Within r2SCAN on r2SCAN+rVV10 geometries, a surface Co atom (bonded to H and 9 Co, and to Si of the adsorbate; 0.1 Å above the adsorbate-free surface's top heavy atom; one of 4 alike) beside intact adsorbed Si2H6 on bare Co(0001) surface (surface coverage 1.19 nm⁻²) (remark: partly dissociated, with a bond stretched by over 18%; at best metastable, as a reacted form is lower) is found to have a net Bader charge of the cobalt atom in the ground state of -0.11 e, a Bader charge on core-ionised Co, counting the hole's positive charge of -0.15 e, a Co atomic spin moment (ground state) of 1.43 μ_B, a site-resolved Co spin moment after core-hole creation of 0.34 μ_B and a max–min spread in initial-state Co 2p3/2 chemical shifts among like atoms of 0.06 eV. Within r2SCAN on r2SCAN+rVV10 geometries, a Co atom (bonded to 7 C) of intact adsorbed CoCp(CO)2 on bare MgO(100) (coverage 0.71 per nm²) (remark: less sure, as electrons probably drifted into a level that the hole pulls down) is found to have a Bader charge on core-ionised Co, counting the hole's positive charge of 0.47 e and a gain in QTAIM electron population of the adsorbate due to the core hole (exaggerates the charge transfer) of 0.20.